ωB97M-V/SMD//B3LYP-D4 with no outer waters predicts that the [Ce(H₂PO₄)(H₂O)₇]²⁺ complex in water (square antiprismatic, doublet, ligand bound by 1 phosphoryl O, protonated at phosphoryl O ×2; ligand, in any protonation state: phosphate) has a net atomic charge of cerium from intrinsic atomic orbitals of 1.54 e, an intrinsic atomic orbital (IAO) charge of the H₂PO₄ ligand of -0.71 e, an IAO group charge averaged over the water ligands of 0.17 e, an IAO charge on the most positive H of 0.436 e and a Ce atomic spin density of 1.01.